[r2SCAN+rVV10] Sr6P2NS [P2_1/c, monoclinic]: plasma energy ħω_p = 0.69 eV, rms Fermi velocity ⟨v_F²⟩^(1/2) = 1.61 ×10⁵ m/s, resistivity–mean free path product (ρλ) = 200 ×10⁻¹⁶ Ω m², smallest intraband plasma frequency = 0.59 eV, maximum plasma frequency = 0.79 eV, product of bulk resistivity and mean free path (ρ0λ) along the optimal axis = 142 ×10⁻¹⁶ Ω m²